| formula | case | method | remark | result |
|---|---|---|---|---|
| freestanding Hf₀.₅Zr₀.₅O₂ membrane with (011) faces and 8 cation layers, derived from the polar oIII polymorph (Pca2_1) | polar axis c, Hf and Zr in alternate planes, with 2 × (O replaced by 2 F) on each face per 37 Å² cell | r2SCAN+rVV10 | not checked against measurements; includes the effect of the field from its faces' net charge; the bare film is only metastable | reaction energy ΔEr of the pristine film with HF, releasing H₂O, per O replaced by 2 F (negative if favourable) -2.514 eV |
| vacuum-separated HfO₂ (100) slab containing 6 cation planes and constructed from the antipolar orthorhombic structure (space group Pbca) | indexed on a 10.0 × 5.2 × 5.0 Å cell, with 1 × (3 O replaced by 2 N) on each face per 26 Å² cell | r2SCAN+rVV10 | not checked against measurements; the bare film is only metastable | substitution energy relative to the bare film per 3 O replaced with 2 N, with NH₃ as reactant and H₂O as product (negative if favourable) 5.207 eV; ionization energy shift with respect to the bare film (referenced to the bulk band edge, average of both faces) -0.30 eV |
| a free-standing (010) film of 6 cation layers cut from antipolar orthorhombic (Pbca) ZrO2 | indexed on a 10.1 × 5.3 × 5.1 Å cell, with 2 × (O replaced by NH) on each face per 51 Å² cell | PBEsol on r2SCAN+rVV10 geometries | not checked against measurements; the bare film is only metastable | substitution energy relative to the clean slab, per O replaced by NH, with NH₃ as reactant and H₂O as by-product (negative if exothermic) 0.833 eV |